Simulation summary

compound & symmetry & system & functional & remark & result \\
\hline
Fe$_{3}$Te$_{8}$ & R-3 & - & r2SCAN & - & density of electronic states g(E) within roughly 0.4 eV on either side of the Fermi level 0.415 states/eV per atom; spin polarization near E$_{F}$ -1.24 %; maximum local spin moment 1.812 Bohr magnetons \\
barium monotelluride & Pm-3m & neutral vacant tellurium site, barium-rich, 32 atoms/cell & PBEsol & - & E$_{form}$ -0.16 eV \\
BaV$_{2}$F$_{6}$ & P-31m & - & SevenNet-l3i5 (machine-learned potential) & not the ground state & compression modulus 62 GPa \\
ordered Cs$_{2}$Zn$_{0.5}$Cd$_{0.5}$SbH & Pm & - & AM05 & doubtful & directionally averaged hole effective mass (harmonic mean) 0.416 m₀ \\
KNa$_{2}$SbCl$_{6}$ & R3 & lead substituting for sodium (site 1 of 2), 1 out of 8 & PBEsol & - & ΔE$_{sub}$ 3.30 eV \\
indium orthovanadate-I & - & titanium substituting for indium (site 2 of 2), 1 out of 4 & HSE06 & - & ΔE$_{sub}$ -3.77 eV \\
Ta4BP & I422 & - & r2SCAN & - & volume 14.5 Å^3/atom \\
Ba$_{2}$Bi$_{2}$Se$_{5}$ & P-3m1 & tellurium substituting for selenium (next to 3 Bi), 1 out of 20 & HSE06+D3(BJ) & - & calculated largest eigenvalue gap in the neighborhood of the Fermi level 0.953 eV; calculated ε(lowest unoccupied) − ε(highest occupied) 0.953 eV \\
ordered Sn$_{0.8}$Ge$_{0.2}$Se & I4 & antimony substituting for germanium, 1 out of 4 & PET-OMat-S (machine-learned potential) & - & ΔE$_{sub}$ 0.31 eV \\
Fe$_{5}$Ga (100) surface & Cmmm & 3.9 Å slab & PBEsol & - & density of electronic states g(E) within roughly 0.2 eV on either side of the Fermi level 1.010 states/eV per atom; spin polarization near E$_{F}$ -32.92 %; maximum local spin moment 2.538 Bohr magnetons \\
YAg$_{2}$Al (110) surface & Fm-3m & 7.1 Å slab & r2SCAN & - & work function φ 3.74 eV \\
La$_{2}$Pd$_{2}$In (100) surface & P4/mbm & 11.7 Å slab & r2SCAN & - & surface energy per unit area 1.21 J/m2 \\